Simulation summary

Calculations on gaseous Ti(OH)4 (name: tetrahydroxotitanium) with PBE0-D3(BJ)//ωB97X-D3(BJ) (remark: not checked against measurements) yield a vertical IP of 11.03 eV, an AIE of 10.25 eV, an EA (adiabatic) of 0.31 eV and an anion VDE of 1.20 eV.

Calculations on gaseous Pb(OH) (name: hydroxolead) with B2GP-PLYP-D3(BJ)//ωB97X-D3(BJ) (remark: not checked against measurements) yield a vertical IP of 7.04 eV, an AIE of 6.95 eV, an electron affinity (vertical) of 0.60 eV, an EA (adiabatic) of 0.73 eV and an anion VDE of 0.77 eV.

With PBE0-D3(BJ)//ωB97X-D3(BJ), we obtain for gaseous TaEtCl3 (name: trichloro(ethyl)tantalum) (remark: not checked against measurements) a vertical IP of 7.11 eV, an adiabatic ionization energy (AIE) including structural rearrangement of the cation of 6.62 eV and an electron affinity (vertical) of 1.10 eV.

With r2SCAN-D4//ωB97X-D3(BJ), we obtain for gaseous TaCl5(SMe2) (name: pentachloro(dimethyl sulfide)tantalum) (remark: not checked against measurements) a vertical IP of 9.51 eV, an electron affinity (vertical) of 1.81 eV, an EA (adiabatic) of 2.15 eV and an anion VDE of 2.40 eV.

Calculations on gaseous Si(NH2)(NMe2)3 (name: aminotris(dimethylamino)silane) with B2GP-PLYP-D3(BJ)//ωB97X-D3(BJ) (remark: not checked against measurements) yield a vertical IP of 7.93 eV and an AIE of 7.08 eV.

Calculations on gaseous In(Me-amd) (name: (N,N'-dimethylacetamidinato)indium) with ωB97M-V//ωB97X-D3(BJ) (remark: not checked against measurements) yield a vertical IP of 7.33 eV and an AIE of 7.01 eV.

With B2GP-PLYP-D3(BJ)//ωB97X-D3(BJ), we obtain for gaseous TeS (name: tellurium monosulfide) (remark: not checked against measurements) a vertical IP of 8.53 eV, an AIE of 8.59 eV, an electron affinity (vertical) of 1.75 eV and an anion VDE of 1.94 eV.

Calculations on gaseous Ga(OMe)2 (name: dimethoxogallium) with r2SCAN-D4//ωB97X-D3(BJ) (remark: not checked against measurements) yield a vertical IP of 8.23 eV, an AIE of 7.52 eV, an electron affinity (vertical) of 1.48 eV, an EA (adiabatic) of 2.08 eV and an anion VDE of 2.51 eV.

With CCSD(T)//ωB97X-D3(BJ), we obtain for gaseous OsO3 (name: osmium trioxide) a vertical IP of 11.32 eV.

Calculations on gaseous Te(vinyl)2 (name: divinyltellurium) with r2SCAN-D4//ωB97X-D3(BJ) (remark: not checked against measurements) yield a vertical IP of 7.63 eV and an AIE of 7.45 eV.

Calculations on gaseous IrMeF2 (name: difluoro(methyl)iridium) with PBE0-D3(BJ)//ωB97X-D3(BJ) (remark: not checked against measurements) yield a vertical IP of 9.80 eV, an AIE of 9.71 eV, an electron affinity (vertical) of 1.80 eV, an EA (adiabatic) of 2.10 eV and an anion VDE of 2.38 eV.

With r2SCAN-D4//ωB97X-D3(BJ), we obtain for gaseous InH2(NMe3) (name: dihydrido(trimethylamine)indium) (remark: not checked against measurements) a vertical IP of 6.45 eV, an AIE of 5.52 eV, an electron affinity (vertical) of 0.26 eV, an EA (adiabatic) of 0.83 eV and an anion VDE of 1.21 eV.

Calculations on gaseous GeOI2 (name: diiodooxogermanium) with ωB97M-V//ωB97X-D3(BJ) yield a vertical IP of 9.87 eV.

Calculations on gaseous SeCl(SMe) (name: chloro(methanethiolato)selenium) with B2GP-PLYP-D3(BJ)//ωB97X-D3(BJ) (remark: not checked against measurements) yield a vertical IP of 8.97 eV, an AIE of 8.53 eV, an electron affinity (vertical) of 0.37 eV and an EA (adiabatic) of 1.67 eV.

With r2SCAN-D4//ωB97X-D3(BJ), we obtain for gaseous SiCpCl3 (name: trichloro(cyclopentadienyl)silane) (remark: not checked against measurements) a vertical IP of 8.59 eV, an AIE of 8.23 eV, an EA (adiabatic) of 0.60 eV and an anion VDE of 2.57 eV.

Calculations on gaseous Al(C5Me5)Me2 (name: dimethyl(pentamethylcyclopentadienyl)aluminium) with B2GP-PLYP-D3(BJ)//ωB97X-D3(BJ) (remark: not checked against measurements) yield a vertical IP of 7.30 eV and an AIE of 6.99 eV.

Calculations on gaseous SH(OiPr) (name: hydrido(isopropoxo)sulfur) with PBE0-D3(BJ)//ωB97X-D3(BJ) (remark: not checked against measurements) yield a vertical IP of 9.18 eV, an EA (adiabatic) of 0.39 eV and an anion VDE of 2.38 eV.

With B2GP-PLYP-D3(BJ)//ωB97X-D3(BJ), we obtain for gaseous TeCl(SMe) (name: chloro(methanethiolato)tellurium) (remark: not checked against measurements) a vertical IP of 8.50 eV, an AIE of 8.24 eV, an electron affinity (vertical) of 0.50 eV, an EA (adiabatic) of 1.84 eV and an anion VDE of 3.20 eV.

Calculations on gaseous Ga(O)Me (name: methyloxogallium) with ωB97M-V//ωB97X-D3(BJ) (remark: not checked against measurements) yield a vertical IP of 9.44 eV, an AIE of 9.15 eV, an EA (adiabatic) of 0.52 eV and an anion VDE of 1.47 eV.

Calculations on gaseous GaH(OEt) (name: ethoxohydridogallium) with ωB97M-V//ωB97X-D3(BJ) (remark: not checked against measurements) yield a vertical IP of 8.01 eV, an AIE of 6.88 eV, an electron affinity (vertical) of 1.05 eV, an EA (adiabatic) of 1.58 eV and an anion VDE of 1.98 eV.

Calculations on gaseous SiMe3(SH) (name: trimethyl(sulfanyl)silane) with CCSD(T)//ωB97X-D3(BJ) (remark: not checked against measurements) yield a vertical IP of 9.38 eV and an AIE of 9.07 eV.

With B2GP-PLYP-D3(BJ)//ωB97X-D3(BJ), we obtain for gaseous GeCl(OH) (name: chloro(hydroxo)germanium) (remark: not checked against measurements) a vertical IP of 10.58 eV, an AIE of 9.96 eV, an electron affinity (vertical) of 0.46 eV, an EA (adiabatic) of 0.75 eV and an anion VDE of 0.94 eV.

With r2SCAN-D4//ωB97X-D3(BJ), we obtain for gaseous BH2(tBu) (name: (tert-butyl)borane) (remark: this method's mean absolute error is over its lab check's limit) a vertical IP of 9.94 eV.

Calculations on gaseous Si(nPr)F3 (name: trifluoro(propyl)silane) with PBE0-D3(BJ)//ωB97X-D3(BJ) (remark: not checked against measurements) yield a vertical IP of 11.48 eV and an AIE of 10.41 eV.

With r2SCAN-D4//ωB97X-D3(BJ), we obtain for gaseous ZrH4 (name: zirconium tetrahydride) (remark: not checked against measurements) a vertical IP of 10.56 eV, an adiabatic ionization energy (AIE) including structural rearrangement of the cation of 8.18 eV, an electron affinity (vertical) of 0.67 eV, an EA (adiabatic) of 0.97 eV and an anion VDE of 1.14 eV.

With ωB97M-V//ωB97X-D3(BJ), we obtain for gaseous H2 (name: hydrogen) a vertical IP of 16.51 eV and an AIE of 15.31 eV.

With B2GP-PLYP-D3(BJ)//ωB97X-D3(BJ), we obtain for gaseous CoI2 (name: cobalt diiodide) (remark: not checked against measurements) a vertical IP of 9.01 eV and an EA (adiabatic) of 3.14 eV.

With CCSD(T)//ωB97X-D3(BJ), we obtain for gaseous WH2 (name: tungsten dihydride) (remark: not checked against measurements) a vertical IP of 8.28 eV, an adiabatic ionization energy (AIE) including structural rearrangement of the cation of 8.20 eV, an electron affinity (vertical) of 0.75 eV, an EA (adiabatic) of 0.80 eV and an anion VDE of 1.77 eV.

With PBE0-D3(BJ)//ωB97X-D3(BJ), we obtain for gaseous Zr(OMe)3 (name: trimethoxozirconium) (remark: not checked against measurements) a vertical IP of 6.10 eV, an AIE of 5.88 eV, an electron affinity (vertical) of 0.14 eV, an EA (adiabatic) of 0.20 eV and an anion VDE of 0.20 eV.

With PBE0-D3(BJ)//ωB97X-D3(BJ), we obtain for gaseous CuCl(SMe2) (name: chloro(dimethyl sulfide)copper) (remark: not checked against measurements; the double hybrid and the other functionals disagree) a vertical IP of 8.68 eV, an AIE of 8.61 eV, an EA (adiabatic, to the rearranged anion) of 1.09 eV and a vertical detachment energy of the rearranged anion of 3.24 eV.

With ωB97M-V//ωB97X-D3(BJ), we obtain for gaseous SiMe2(SH) (name: dimethyl(sulfanyl)silicon) (remark: not checked against measurements) a vertical IP of 7.24 eV, an AIE of 6.15 eV, an electron affinity (vertical) of 0.67 eV, an EA (adiabatic) of 1.47 eV and an anion VDE of 2.16 eV.

With PBE0-D3(BJ)//ωB97X-D3(BJ), we obtain for gaseous BF(NH3) (name: amminefluoroboron) (remark: not checked against measurements) a vertical IP of 9.27 eV and an AIE of 6.81 eV.